| formula | space group | case | method | remark | result |
|---|---|---|---|---|---|
| Mo$_4$C$_3$ | R3m, No. 160 | - | r²SCAN | - | atomic volume 11.2 A^3/atom |
| KMnF$_3$ | - | film, in (100) orientation,, about 9 Å thick, with hydrogen in place of the outermost fluorine | GGA-PBEsol | - | CBM depth below vacuum 2.47 eV |
| Ti$_6$CoSe$_2$(10$\bar{1}$0) surface | P$\bar{6}$2m, No. 189 | film 11.9 angstroms in thickness | r²SCAN | - | work function 3.39 eV |
| BaPbTaNbO$_6$ | I4/mmm, No. 139 | - | LDA | doubtful: it includes the strain energy of another functional's geometry | ΔH$_f$ -2.94 eV/atom |
| SrIr$_2$Zn | R$\bar{3}$m, No. 166 | - | r²SCAN | - | lattice parameter a 4.415 angstrom; lattice parameter c 16.20 angstrom |
| Co3Rh2PtNi2 | Cm | - | PET-OMat-S (machine-learned potential) | - | incompressibility 159 GPa |
| La$_3$Pt$_2$Cu$_4$(001) surface | C2/m, No. 12 | film 8.0 angstroms in thickness | BEEF-vdW | - | near-Fermi-level density of states (DOS, window half-width ≈ 0.2 eV) 0.731 states/eV per atom |
| LaRuSn | C2/m | (001) surface, 5.0 Å film | BLYP | - | near-Fermi-level density of states (DOS, window half-width ≈ 0.2 eV) 0.351 states/eV per atom |
| LaIrSiN | P4/nmm, No. 129 | - | r2SCAN+D3(BJ)-ATM+SOC | - | near-Fermi-level density of states (DOS, window half-width ≈ 0.4 eV) 0.314 states/eV per atom |
| MgAuCu2 intermetallic | I4/mmm | Pd replacing Au, doped with 20% palladium | WC | - | near-Fermi-level density of states (DOS, window half-width ≈ 0.4 eV) 0.305 states/eV per atom |
| HfZrAsP | P6$_3$mc, No. 186 | - | rev-vdW-DF2 | - | near-Fermi-level density of states (DOS, window half-width ≈ 0.4 eV) 0.278 states/eV per atom |
| FeCo$_9$ | P$\bar{6}$m2, No. 187 | nickel at the cobalt position (Ni$_\text{Co}$) (site 5 of 5), dopant: Ni, 3.7% | GGA-PBEsol | - | near-Fermi-level density of states (DOS, window half-width ≈ 0.4 eV) 1.085 states/eV per atom; spin polarisation near the Fermi level -35.32 %; cell spin magnetic moment 48.26 μB; largest on-site spin moment 2.204 μB |
| Pt2Al | - | (100) film, about 11 Å thick | rev-vdW-DF2 | - | near-Fermi-level density of states (DOS, window half-width ≈ 0.2 eV) 0.413 states/eV per atom |
| Cs4O5At | I4 | neutral O interstitial, 30-atom cell | HSE | doubtful: the average over energy may be far from the value at the Fermi level itself, and can even change the other way | near-Fermi-level density of states (DOS, window half-width ≈ 0.4 eV) 0.233 states/eV per atom |
| TaVMoRu | P4mm, No. 99 | neutral vanadium vacancy (Vac$_\text{V}$), 32 atoms/cell | r²SCAN | - | near-Fermi-level density of states (DOS, window half-width ≈ 0.4 eV) 0.593 states/eV per atom |
| MgY$_3$Sc$_3$Se$_8$ | R$\bar{3}$m, No. 166 | neutral antisite scandium on the selenium sublattice (Sc$_\text{Se}$) (5-fold site), 30 atoms/cell | r²SCAN | - | mean radial shift ⟨Δr⟩ of the defect's first neighbours (negative if inward) -0.137 angstrom; maximum change in position of a host atom 0.394 angstrom |
| HfCuAl5 | P4/mmm | neutral B interstitial, 28-atom cell | optB88-vdW | - | near-Fermi-level density of states (DOS, window half-width ≈ 0.4 eV) 0.408 states/eV per atom |
| Ca$_3$LaTi$_4$O$_{12}$ | Pm, No. 6 | hafnium at the titanium position (Hf$_\text{Ti}$) (site 2 of 2), sublattice concentration 1/8 | r²SCAN | - | lattice parameter a 5.445 angstrom; cell length b 7.759 angstrom; lattice parameter c 5.524 angstrom; mean dopant–neighbour distance over the 6 closest atoms 2.056 angstrom; change in average atomic volume 1.760 % |
| Sn$_8$GeSi$_7$ | P$\bar{4}$, No. 81 | arsenic at the tin position (As$_\text{Sn}$) (site 2 of 4), sublattice concentration 1/16 | r²SCAN | doubtful | substitution energy 0.25 eV |
| MgCd$_3$Se$_4$ | P$\bar{4}$3m, No. 215 | - | r2SCAN+D3(BJ)-ATM | - | atomic volume 27.8 A^3/atom |
| MoSeTe | P6$_3$mc, No. 186 | neutral tellurium vacancy (V$_\text{Te}$), 24 atoms/cell | DD-RSH-CAM | - | calculated max. energy gap near E$_F$ 0.615 eV; calculated HOMO-LUMO gap 0.615 eV |
| V$_4$Pt$_5$Au(110) surface | P4/mmm, No. 123 | film 3.8 angstroms in thickness | GGA-PBEsol | - | work function 4.95 eV |
| In$_3$Ga$_2$Al$_3$As$_8$ | Cm, No. 8 | neutral indium vacancy (V$_\text{In}$) (site 2 of 3), relative to the pure elements, supercell of 48 atoms | HSE | doubtful: it includes the strain energy of another functional's geometry | E$_{form}$ 4.12 eV |
| Co$_5$GaAl$_4$ | P4/mmm, No. 123 | - | r²SCAN | - | C$_{33}$ 332.8 GPa; C$_{44}$ 155.4 GPa; ν (Hill average) 0.233; isotropic aggregate V$_P$ 7.329 km/s; v$_t$ (polycrystal) 4.324 km/s; Debye temperature (elastic) 635.6 K |
| Sc$_3$NiGa$_2$Al$_3$ | P31m, No. 157 | mercury at the gallium position (Hg$_\text{Ga}$), sublattice concentration 1/6 | AM05 | - | near-Fermi-level density of states (DOS, window half-width ≈ 0.4 eV) 0.375 states/eV per atom |
| ScZrIn | P6$_3$/mmc, No. 194 | lead at the indium position (Pb$_\text{In}$), sublattice concentration 1/12 | HSE | doubtful: the cells may differ in a second way, such as a distortion that only some of them made, so their differences needn't come from the stated change | substitution energy -0.33 eV |
| Ga$_2$AlBAs$_4$ | R3m, No. 160 | neutral aluminum vacancy (V$_\text{Al}$), relative to the pure elements, supercell of 72 atoms | r2SCAN+rVV10 | doubtful | E$_{form}$ 3.31 eV |
| Ca$_3$RhIn$_3$Ge$_2$ | P$\bar{6}$2m, No. 189 | - | r²SCAN | - | lattice parameter a 7.362 angstrom; lattice parameter c 4.367 angstrom; volumetric mass density 5.774 g/cc; average nearest-neighbor distance 2.902 angstrom; smallest interatomic separation 2.823 angstrom |
| TaNbC$_2$(100) surface | P4/nmm, No. 129 | film 9.4 angstroms in thickness | GGA-PBEsol | - | near-Fermi-level density of states (DOS, window half-width ≈ 0.2 eV) 0.407 states/eV per atom |
| LiAg2BiCl6 | R3 | neutral Cl vacancy (site 1 of 2), 30-atom cell | DSH | doubtful | calculated max. energy gap near E$_F$ 2.065 eV |
| BaRh2In | P63/mmc | (10-10) surface, 4.0 Å film | GGA-PBEsol | - | work function 2.83 eV |
| TaNi(001) surface | P4/nmm, No. 129 | film 5.8 angstroms in thickness | HSE | - | work function 4.49 eV |